According to HSE06 hybrid DFT, CSe₂ (Pbcn, orthorhombic) (remark: doubtful: it includes the strain energy of another functional's geometry) has a formation energy per atom of 0.7 eV atom⁻¹.